formula & case & theory & remark & result \\
\hline
free-standing rock-salt (Fm-3m) ZnO(110) slab with 9 cation layers & clean surface & r²SCAN+rVV10 & not checked against measurements & cation Bader charge averaged over cation layer 1 on both sides (layer 1 = outermost) 1.23 e; cation Bader charge averaged over cation layer 2 on both sides (layer 1 = outermost) 1.30 e; cation Bader charge averaged over cation layer 3 on both sides (layer 1 = outermost) 1.32 e; cation Bader charge averaged over cation layer 4 on both sides (layer 1 = outermost) 1.32 e; cation Bader charge averaged over cation layer 5 on both sides (layer 1 = outermost) 1.32 e \\
H-covered GaP(001)-2×2 & reaction InCH3(g) + H* → InH(CH3)* (insertion in a surface bond) at a surface P atom, 1 H/dimer, cell area 1.18 nm² & HSE06-D3(BJ)//r²SCAN+rVV10 & not checked against measurements & E$_{ads}$ before reaction (negative = bound) -0.82 eV; reaction energy ΔE, separated reactants → product -1.36 eV \\